First-principles data

## Al8 Mo1 Zn5 in I-4m2
r2SCAN meta-GGA results
DOS at the Fermi level: 0.31 per eV per atom

## BaIr2Zn2B in P4/mmm
r2SCAN meta-GGA results
DOS at the Fermi level: 0.33 per eV per atom

## Zr6CoPd2 in P-62m
r2SCAN meta-GGA results
DOS at the Fermi level: 0.79 per eV per atom

## Pd6 Rh1 Sr12 in R-3
r2SCAN meta-GGA results
DOS at the Fermi level: 0.53 per eV per atom

## Mg2 Pd3 Sc3 in P63/mcm
r2SCAN meta-GGA results
DOS at the Fermi level: 0.84 per eV per atom

## Cu2 Ga1 La3 in Cmmm
r2SCAN meta-GGA results
DOS at the Fermi level: 0.85 per eV per atom

## Pt1 S4 Y5 in I4/mmm
r2SCAN meta-GGA results
DOS at the Fermi level: 0.49 per eV per atom

## Ba2 Bi3 Ge1 Pd4 in P-4m2
r2SCAN+rVV10 results
DOS at the Fermi level: 0.54 per eV per atom

## ZrAl7 in Fm-3m
r2SCAN meta-GGA results
DOS at the Fermi level: 0.54 per eV per atom

## Ca1 In2 La3 in Pmma
r2SCAN meta-GGA results
DOS at the Fermi level: 0.36 per eV per atom

## ordered Hf0.75Ti0.25Sb0.5As0.5 in P3m1
r2SCAN meta-GGA results
DOS at the Fermi level: 0.29 per eV per atom

## Ca5 La1 Pd6 in Cmmm
r2SCAN meta-GGA results
DOS at the Fermi level: 0.27 per eV per atom

## AgGa2 in P-3m1
r2SCAN meta-GGA results
DOS at the Fermi level: 0.26 per eV per atom

## Zr3Au5 in P4/mmm
r2SCAN meta-GGA results
DOS at the Fermi level: 0.47 per eV per atom

## Mo1 Ti5 Zn4 in P4/mmm
r2SCAN meta-GGA results
DOS at the Fermi level: 0.55 per eV per atom

## Ta4 Ti2 V1 in P-1
r2SCAN meta-GGA results
DOS at the Fermi level: 1.15 per eV per atom

## Sb2 Si1 Zr1 in Pm
r2SCAN meta-GGA results
DOS at the Fermi level: 0.046 per eV per atom

## Ag2 Au1 Pd1 in P4/mmm
r2SCAN meta-GGA results
DOS at the Fermi level: 0.28 per eV per atom

## Co1 Hf3 Te2 Ti3 in P-62m
r2SCAN meta-GGA results
DOS at the Fermi level: 0.63 per eV per atom

## Pd3 Ti2 in C2/m
r2SCAN meta-GGA results
DOS at the Fermi level: 0.75 per eV per atom

## C4 Nb1 Ti4 in I4/m
r2SCAN meta-GGA results
DOS at the Fermi level: 0.42 per eV per atom

## C1 N3 S4 Sc8 in R-3m
r2SCAN meta-GGA results
DOS at the Fermi level: 0.32 per eV per atom

## Ni1 Pt1 Sc1 Zn1 in F-43m
r2SCAN meta-GGA results
DOS at the Fermi level: 0.57 per eV per atom

## Al51 Ca4 Cr7 in P-3m1
r2SCAN meta-GGA results
DOS at the Fermi level: 0.34 per eV per atom

## Ga1 H1 Zr1 in Pnma
r2SCAN meta-GGA results
DOS at the Fermi level: 0.14 per eV per atom

## Ag4 Dy3 Sn4 in Immm
r2SCAN meta-GGA results
DOS at the Fermi level: 0.21 per eV per atom

## YbMn4Cm3O12 in Pm
r2SCAN+U results
DOS at the Fermi level: 0.22 per eV per atom

## Bi3 Pd5 in Cmcm
r2SCAN meta-GGA results
DOS at the Fermi level: 0.52 per eV per atom

## Au1 Ca1 Sc1 Se3 in P21/m
r2SCAN meta-GGA results
DOS at the Fermi level: 0.031 per eV per atom

## VCuZn3 in C2/m
r2SCAN meta-GGA results
DOS at the Fermi level: 0.38 per eV per atom

## Ca1 Co2 Zn9 in I41/amd
r2SCAN meta-GGA results
DOS at the Fermi level: 0.42 per eV per atom

## ordered Ba0.5Ca0.5Rh2 in F-43m
r2SCAN meta-GGA results
DOS at the Fermi level: 0.81 per eV per atom